First-principles data

* interstitial hydrogen in amorphous indium gallium oxide (In:Ga = 2:1), O of the OH group coordinated to 1 In + 1 Ga, avg. of 3 sites, ε<sub>F</sub> at CBM, vs. 1/2 H<sub>2</sub>: HSE (remark: a learned potential made the glass; not checked against measurements) E<sub>f</sub> (q = +1) -1.18 eV
* Al(C2H5)2Cp adsorbed on Al/Cu-terminated θ-CuAl2(101): optB88-vdW//rev-vdW-DF2 (remark: the same calculation in rev-vdW-DF2 missed its lab check) formation energy (against Al(C2H5)2Cp(g)) -1.44 eV, reaction energy of formation from solid aluminum, gaseous CH<sub>4</sub> and gaseous H<sub>2</sub> 6.98 eV
* oxygen interstitial (O_i) in the vicinity of the monolayer MoS<sub>2</sub>/a-Al<sub>2</sub>O<sub>3</sub> interface, 0.2 Å into the monolayer MoS2 from interface 1, bonded to 1 S at charge 0, bonded to 1 Al + 1 S at charge -2, Fermi level at the VBM of monolayer MoS2, against O2 molecules: HISS (remark: one site in one model; includes a wider rearrangement of the stack; not converged with the cell's size; not checked against measurements) E<sub>f</sub> (q = 0) -0.40 eV
* Si on C's site near the interface of SiO2 on 4H-SiC(1-100), 5.6 Å into the 4H-SiC from interface 2, at a site bonded to 4 Si, Fermi level at the VBM of 4H-SiC, against Si and graphite: r²SCAN (remark: one site in one model; not checked against measurements) E<sub>f</sub> (q = +2) 4.47 eV, E<sub>f</sub> (q = +1) 4.22 eV, E<sub>f</sub> (q = 0) 4.35 eV